Computed values

We ran optB86b-vdW on r2SCAN geometries on Sn at the W position in tungsten mononitride (WN) in #221 (chemical potentials bounded by the elemental phases or spontaneous vacancy formation, competing compounds not considered) (remark: not checked against measurements) and found that its Sn impurity formation energy in the W-rich limit, referenced to bulk Sn is 4.18 eV and its Sn impurity formation energy in the N-rich limit, referenced to bulk Sn is 3.09 eV.

We ran r²SCAN on Ga at the Ta position in tantalum hemicarbide (Ta₂C) in #164 (remark: not checked against measurements) and found that its dissolution energy of Ga with elemental bulk Ga and Ta as reference states is 2.73 eV.